Computed values

compound	symmetry	system	functional	result
TiPd2	I4/mmm	Pb substituting for Pd, 1 in 18	PBEsol	substitution energy 0.5 eV
ScNiAl4	P21/m, #11	-	HSE12+SOC	density of states within about 0.4 eV of the Fermi level 0.231 states/eV per atom